First-principles data

At the r2SCAN+rVV10 level, the reaction O-ZrI3* + NH3 → O-ZrI2(NH2)* + HI (co-reactant's ligand exchange; following O-H* + ZrI4 → O-ZrI3* + HI; the grafted Zr is bonded to one O and one OH of the surface) on α-cristobalite SiO2(101) with 4.9 single silanols per nm² (1.63 nm² cell) shows a zero-point correction to the barrier height measured from the adsorbed reactants of -0.29 eV, a ZPE contribution to the barrier height measured from the separated reactants of -0.17 eV, a ΔZPE of adsorption prior to reaction of 0.12 eV and a vibrational zero-point energy of the separated products relative to the separated reactants of -0.12 eV.
At the RPBE on r2SCAN geometries level, vacancy-mediated migration of iron in dititanium nitride [P42/mnm] (at a Ti lattice site with a paired Ti vacancy, rich limits bounded by the pure elements or by spontaneously forming vacancies, no competing compounds included) (remark: the same calculation in r2SCAN missed its lab check; diffusion in real samples may be far faster) shows a Ti-rich activation energy for diffusion via equilibrium vacancies of 5.27 eV and a N-rich activation energy for diffusion via equilibrium vacancies of 3.49 eV.
At the PBEsol level, Ag-segregated Mo(110)/Ti(0001) coincidence interface (interfacial solute density of one atom per 1.05 nm², 15:14 surface cells in coincidence at 0.4°, titanium layer strained by 1.4% and -0.6%) (remark: the same calculation in r2SCAN missed its lab check; an idealized interface, with no sites tried inside the Ti; the partner has distorted; a lower, rearranged form isn't counted) shows a free-surface minus interface segregation energy per solute atom (Rice-Wang, negative = embrittling), with the solute on the Ti fracture surface of -1.36 eV.
At the r2SCAN+rVV10 level, OH-terminated amorphous Ta2O5 (restructured, HCl uptake of 4.7 molecules nm⁻²) (1.27 nm² supercell) (remark: a rebuilt layer, which a real surface needn't reach; one patch of a glass that a learned potential made; the starting surface has a lower form) shows a back-bond scission count per cell of 1.
At the harmonic transition-state theory on rev-vdW-DF2 level, the step in which adsorbed CHCHCCHCH and adsorbed O react to give adsorbed CHCHCCHC and adsorbed OH on Ir(100) (remark: this method missed its lab check on barriers; a lower minimum lies just before the saddle) shows a log10 of the forward rate constant in s⁻¹ at 200 °C, per site at unit coverages of 7.2, a log10 of the forward rate constant in s⁻¹ at 300 °C, per site at unit coverages of 8.2 and a log10 of the forward rate constant in s⁻¹ at 400 °C, per site at unit coverages of 8.9.
At the ωB97X-D3(BJ) level, the bimolecular gas-phase abstraction step H + TaI5 → TaI4 + HI shows a ΔS_rxn at 298 K and 1 bar of 50.5 J/(mol K).
At the rev-vdW-DF2 level, TaNCl2* + CH3* formation from Ta(CH3)NCl2* on the (10-11) plane of ε-TaN with a terminating N layer (remark: an earlier saddle may be higher) shows a breaking Ta-C bond distance at the TS of 3.19 Å, an imaginary frequency of the transition state (magnitude, rigid slab) of 148 cm^-1, a Q_ads^TS (Bader, net) of -0.97 e and a ZPE difference between transition state and initial state of -0.02 eV.
According to r2SCAN-D4//ωB97X-D3(BJ), the gas-phase protolysis Ti(NH2)2Br2 + NH3 → Ti(NH2)3Br + HBr (remark: the same calculation in ωB97M-V missed its lab check on activation energies; the saddle lies below the separated products) has a ΔH‡(298 K) relative to separated reactants on the singlet surface of 41.8 kJ mol⁻¹.
According to HISS, an O vacancy near the interface of Al2O3 on In-terminated InAs(001) (4.5 Å into the amorphous Al2O3 from interface 2, the lower cation-terminated (001) face of InAs against Al2O3, at a site bonded to 3 Al) (remark: one site in one model; shallow levels aren't counted; includes a wider rearrangement of the stack; a nearby site is lower; a lower state of another sort isn't counted; a lower structure may be missing) has a stable charge state q for EF anywhere in the InAs band gap of 2 e.
At the rev-vdW-DF2 level, the band of the antisymmetric C-H stretch of CH3 bonded to C (mixed with the C-H stretch of CH bonded to two C and two Mo; one mode per cell) at the reacting site after the step Pt(MeCp)Me3 → Pt(MeCp)Me2* + Me* on bare Mo(110) surface (1.1 nm² surface cell) (remark: other bonds also changed, which the equation doesn't show; the product may have lower forms) shows an average length of the bonds undergoing the stretching vibration of 1.103 Å.
According to rev-vdW-DF2, an ordered monolayer of the alcohol C12H26O (R-OH → RO* + ½ H2, R = dodecyl) on pristine Cu(100) (5.26 molecules/nm², 2 per cell) (remark: this kind of calculation missed its lab check) has a monolayer height, measured from the uncoated surface's highest atom to the molecules' highest atom with H omitted of 14.6 Å.
At the PBEsol level, the band of the scissor of CH2 bonded to C and N (mixed with the antisymmetric deformation of CH3 bonded to C; 2 modes per cell) at the reacting site after the step N-H* + Hf(NEtMe)4 → N-Hf(NEtMe)3* + HNEtMe on Si(100)-(2×1), with one NH2 and one H on each dimer, and every NH2 on the same side of the row (1.2 nm² cell) (remark: not checked against measurements; the product may have lower forms) shows an IIR per cell (E ⊥ surface) of 2.9 km/mol.
According to r²SCAN, Ge_i in a-SiBCN:H (8% H) (total charge 0, sample mean over the set of cells) (remark: not checked against measurements; the glass is a bond-switching model; the guest binds to a flaw of the glass in some cells; a lower path may be missing) has a barrier to diffuse 10 Å from its lowest-energy site of 2.74 eV.
According to r2SCAN on r2SCAN+rVV10 geometries, one triplet O2 molecule in a-GeS2 (at the bottleneck in one periodic cell, closest contact 3.06 Å between O of the gas and S of the glass, opening centred 2.51 Å from the nearest atom of the undisturbed structure) (remark: not checked against measurements; a learned potential made the glass; the search can miss sites where the gas takes an electron or reacts) has an energy barrier for permeation from the gas phase to the highest saddle point on the most favourable path through the glass of 0.51 eV and an ETS − E_min for diffusion (TS: highest point of the easiest path through the glass, min: lowest-energy site) of 0.48 eV.
According to HISS, a near-interface Si vacancy in a pseudomorphic Si0.75Ge0.25/Si(001) heterostructure (Si side of interface 1, d = 3.4 Å) (remark: one site in one model; shallow levels aren't counted; a nearby site is lower; a lower state of another sort isn't counted) has a q(EF = E_VBM), Si0.75Ge0.25 of 1 e and a charge state with the lowest formation energy for EF at the CBM of Si0.75Ge0.25 of -2 e.
According to HISS, H at an interstitial site in amorphous In-Ga-Sn oxide (In:Ga:Sn = 4:1:1 at. ratio) (remark: a learned potential made the glass; not checked against measurements) has a site-to-site standard deviation of the charge transition level ε(+1/-1) with the -1 state restricted to the hydride of 0.27 eV.
According to r²SCAN, dissolved Mo in TiSi2 [Cmcm] (rich limits set by the pure elements or spontaneous vacancies, ignoring other compounds) (remark: not checked against measurements) has an equilibrium Ea for interstitial diffusion from the ground-state site, Ti-rich of 5.25 eV and an equilibrium Ea for interstitial diffusion from the ground-state site, Si-rich of 6.17 eV.
At the r²SCAN level, a Ga atom (neighbours O at 1.95, 1.95, 1.96 and 1.99 Å; H at 1.69 Å; nearest metal Ga at 2.67 Å; 1.69 Å from the defect) at an O vacancy with one H 2.0 Å away (charge -1; as H on metal; the missing O was bonded to 2 Ga and 2 Zn; the metals nearest to the vacant site are Ga at 1.5 Å, Zn at 1.6 Å, Ga at 2.0 Å, Zn at 2.7 Å and Zn at 2.8 Å) in amorphous Ga-Zn oxide (Ga:Zn = 2:1) (remark: such values missed their lab check; a learned potential made the glass; metals trap two of the electrons) shows a C_Q(⁷¹Ga) of 17.7 MHz and a quadrupolar asymmetry parameter ηQ of 0.44.
According to binary-encounter-Bethe (BEB) theory on G0W0 levels//ωB97X-D3(BJ), gaseous MgCl(OtBu) (name: (tert-butoxo)chloromagnesium) (remark: not checked against measurements) has a peak position of the electron-impact ionization cross section of 72 eV.
According to RPBE on r2SCAN geometries, an Si atom inserted into amorphous Ru46W28N26 (largest-void insertion with ionic relaxation, mean of the per-site values) (remark: not checked against measurements; a learned potential made the glass; the glass settled further at some sites) has a solution energy referenced to bulk Si of -0.44 eV.
According to rev-vdW-DF2, an ordered monolayer of the thiol C12H10S (R-SH → RS* + H*, R = biphenyl-4-yl, H* on a surface anion) on bare rutile SnO2(110) (4.66 molecules per nm², 2 per cell) (remark: this kind of calculation missed its lab check; sensitive to the slab's thickness; such changes were mostly too negative; may be far off, as the layer closes the slab's gap) has a vacuum level shift ΔE_vac on coating, excluding band bending of -2.37 eV.
According to PBEsol, Re randomly substituted for Al in scandium trialuminide [Pm-3m] (2.9 defects per 100 lattice sites, i.e. 4% of the Al sublattice) has a typical Re–Re nearest-neighbor distance of 5.15 Å, a typical interatomic distance from rhenium to the closest scandium atom of 2.86 Å, a typical interatomic distance from rhenium to the closest aluminum atom of 2.75 Å, a typical Sc–Sc nearest-neighbor distance of 4.05 Å, a typical interatomic distance from scandium to the closest aluminum atom of 2.86 Å and a typical Al–Al nearest-neighbor distance of 2.86 Å.
According to HSE06 + transition-state theory with a kT/h prefactor, an O vacancy near the interface of m-HfO2(001) on a-SiO2 (1.7 Å into the monoclinic HfO2 from interface 2, total charge +1, reaction: H in the O vacancy → the vacancy + H on a nearby anion) (remark: one path at one site in one model; not checked against measurements) has a lg(kf/s⁻¹), ZPE-corrected, at 125 °C of -21.3, a lg(kf/s⁻¹), ZPE-corrected, at 400 °C of -7.1, a log10(k_rev/s⁻¹) with zero-point energy correction at 125 °C of 4.3 and a log10(k_rev/s⁻¹) with zero-point energy correction at 400 °C of 8.1.
At the DD-r2SCAN level, a sulfur–tin defect pair (S(Ge)–Sn(Ge)) in diamond-cubic germanium [Fd-3m] (spin magnetic moments of 1 and 0 μB in charge states +1 and 0, respectively) (remark: it has rearranged away from the named sites; one vibration describes it poorly; such values missed their lab check) shows an accepting-mode phonon energy ħΩ for charge state +1, along the +1/0 configuration coordinate of 15 meV, a Huang–Rhys factor on the q = 0 potential energy surface, starting from the q = +1 structure of 4.4 and an accepting-mode phonon energy ħΩ for charge state 0, along the +1/0 configuration coordinate of 14 meV.